| Compound | Space group | Method | Result |
|---|---|---|---|
| tetragonal Pb₂Ba₂As₂O | I4/mmm, #139 | SOGGA | V/N 27.9 Å³ per atom |
| monoclinic Bi₆Y₃LuLa₂ | C2/m, #12 | SOGGA | heat of formation -0.93 eV/atom |
| rhombohedral LaKSSe | R3m, #160 | PBEsol | directionally averaged hole effective mass (harmonic mean) 0.712 mₑ; GH 22.13 GPa; modulus of elasticity (Hill average) 55.43 GPa; elastic tensor component C11 77.40 GPa; elastic tensor component C12 23.77 GPa |
| CaHe2SnF6 | Fm-3m | r2SCAN | me* 0.94 mₑ |